Compound & Space group & Functional & Result & expt. \\
\hline
lithium rhenate(VII) (LiReO$_{4}$) & No. 142 & r2SCAN & density 5.06 g cm⁻³; formation energy with respect to competing phases 23 meV atom⁻¹; cohesion energy 5.39 eV per atom & LiReO4 (phase not stated): density = 4.61 g/cm³ \\
CoIrGe & Pnma & r2SCAN & ΔE$_{f}$ -0.10 eV per atom & - \\
Cu$_{5}$Al$_{25}$TeS$_{39}$ & No. 1 & HSE06 & calculated direct band gap 2.41 eV; calculated SOC-corrected band gap 2.36 eV & - \\
La2BiSb & P4/mmm & r2SCAN & density 6.99 g cm⁻³; formation energy with respect to competing phases 3 meV atom⁻¹; cohesion energy 4.59 eV per atom; density of states at the Fermi energy 0.06 per eV per atom & - \\